DFT results

reaction LaCl3(AsH3)(g) + e⁻ → LaCl3⁻(g) + AsH3⁺(g) + e⁻
functional: r2SCAN-D4//ωB97X-D3(BJ)
remark: not checked against measurements
0 K thermochemical threshold energy: 8.77 eV

cubic Sc2O3, oxygen vacancy complexed with substitutional fluorine on the oxygen site, energetically preferred configuration in each charge state
functional: DD-r2SCAN
remark: its two charges lie on unlike sites or axes; not checked against measurements
acceptor ionization energy (0/−1): 6.16 eV
pressure dependence of the (0/-1) level above EV, d(ET − EV)/dP: 20 meV/GPa
d(EC − ET)/dp, 0/-1 level: -12 meV/GPa

reaction Ni(Me-amd)2* → Ni(CH3NC(CH2)NCH3)(Me-amd)* + H* on Si-terminated NiSi2(111), Me-amd: N,N'-dimethylacetamidinate
functional: optB88-vdW//rev-vdW-DF2
remark: the same calculation in rev-vdW-DF2 missed its lab check
reaction barrier measured from the adsorbed reactant: 1.01 eV
ETS relative to the gas-phase reactant: -3.09 eV

YCd3 [Cmcm], r2SCAN structure, axes c < a < b
functional: PBEsol + Boltzmann transport with a constant mean free path
remark: the same calculation in r2SCAN missed its lab check; the mean Hall coefficient's sign depends on the scattering that is assumed
ordinary Hall coefficient for B ∥ a and ωcτ ≪ 1 at 295 K (RH < 0 for electrons): -0.862 ×10⁻¹⁰ m³/C
ordinary low-field Hall coefficient RH for B ∥ b at 295 K (negative for electrons): -0.179 ×10⁻¹⁰ m³/C
normal Hall coefficient at 295 K in a weak magnetic field parallel to c (negative for n-type conduction): 3.55 ×10⁻¹⁰ m³/C
direction-averaged ordinary low-field Hall coefficient RH at 295 K (negative for electrons): 0.837 ×10⁻¹⁰ m³/C

non-crystalline In–Ga–Zn oxide with [In]:[Ga]:[Zn] = 1:1:2, In atom (bonded to 6 O; 2.58 Å from the defect) at interstitial H (charge +1; as a hydroxyl; nearest metals Zn at 2.2 Å, Zn at 2.5 Å, In at 2.6 Å, In at 2.8 Å and In at 2.8 Å)
functional: r2SCAN
remark: not checked against measurements; a learned potential made the glass; without the cell's charged background, about 0.2 eV higher per unit of positive charge; with the core hole its sign may differ
initial-state chemical shift of the In 1s binding energy from its mean in the defect-free film: -0.03 eV
In 1s binding energy shift in the initial-state approximation, relative to the same atom without the defect: 0.15 eV

elementary step SiBr(CH3)3* + * → Si(CH3)3* + Br* on Mo(110)
functional: r2SCAN+rVV10//rev-vdW-DF2
remark: not checked against measurements
reaction energy with each species adsorbed separately: -1.93 eV

loss of one H atom from adsorbed CH3CHCH to the Co/Si-terminated CoSi(100) surface, leaving CH3CCH* and H*
functional: rev-vdW-DF2
remark: not checked against measurements
reaction energy with each species adsorbed separately: 0.79 eV

the reaction BC* → B* + C* on Si-terminated CoSi2(111)
functional: optB88-vdW//rev-vdW-DF2
remark: not checked against measurements; the surface itself rearranges
reaction energy with each species adsorbed separately: 1.17 eV